1. P-4m2 InAlP2 with 3.4×10²⁰ Be atoms/cm³ occupying 3.12% of the In positions, periodically doped ordered alloy, neutral dopants in the -42m-symmetric configuration, cell held at the pristine r2SCAN size and shape: DFT-r2SCAN (remark: not checked against measurements) mean Be nearest-neighbour bond length 2.263 Å, Be off-center displacement 0.00 Å, average nearest-neighbor distance of the replaced atom in the undoped crystal 2.538 Å
2. Be-substituted BP (F-43m, B-site dopant fraction 6.25%, dopant concentration 2.7×10²¹ cm⁻³), ordered neutral dopants, r2SCAN lattice parameters of the pristine host, site symmetry -43m: DFT-r2SCAN (remark: not checked against measurements) mean Be nearest-neighbour bond length 2.046 Å, Be off-center displacement 0.00 Å, average nearest-neighbor distance of the replaced atom in the undoped crystal 1.964 Å